## AlB2-type magnesium diboride(10$\bar{1}$3) surface
r2SCAN meta-GGA results
work function: 4.4 eV

## Au5Bi2Sb4 (space group P-3m1), (01-11) surface
DFT-LDA results
work function: 4.7 eV